DFT results

According to r2SCAN+rVV10, C25H27N3O4 (space group P1) has a per-atom electron population of the occupied N(2p) states of 3.1 and an occupied N 2p band centre relative to the VBM of -5.04 eV.